| crystal | system | theory | remark | nearest-neighbor distance from the molecule's La to surface N [Å] | Δd$_{max}$(La–C)/d$_{0}$ upon adsorption [%] | Bader charge of the adsorbate [e] |
|---|---|---|---|---|---|---|
| a-Si$_{3}$N$_{4}$ with 4.3 NH$_{2}$/nm² and 4.3 NH/nm² | tris(cyclopentadienyl)lanthanum adsorbed, lateral cell area: 1.16 nm² | r2SCAN+rVV10 | one patch of a glass that a learned potential made; the slab has a lower form | 2.73 | 3 | -0.05 |